DFT results

(110)-oriented Ag2TiHf surface (P4mm, tetragonal), film 9.4 angstroms in thickness by rev-vdW-DF2 (remark: doubtful: it includes the strain energy of another functional's geometry) → surface energy 1.81 J/m2
In3CuAg4 (P3m1, trigonal), neutral vacant Cu site, 32-atom supercell, elemental reference states by PBEsol (remark: doubtful: the cells may differ in a second way, such as a distortion that only some of them made, so their differences needn't come from the stated change) → ΔE_f 0.25 eV